InGaZnO4 in the amorphous phase, Zn atom (neighbours O at 1.90, 1.99 and 1.99 Å; nearest metal Zn at 2.65 Å; 1.78 Å from the defect) at an O vacancy (charge +1; the missing O was bonded to 1 Ga and 3 Zn; nearest metals Zn at 1.8 Å, Zn at 1.9 Å, Zn at 2.6 Å, Ga at 3.0 Å and In at 3.4 Å)
functional: DFT (r2SCAN)
remark: a learned potential made the glass; this form is never the stable one in HSE06
s-projected atomic spin population (PAW sphere): 0.049 electrons
l = 1 projected spin population in the atom's PAW augmentation sphere: 0.048 electrons
d contribution to the atomic spin moment inside the PAW sphere: 0.010 electrons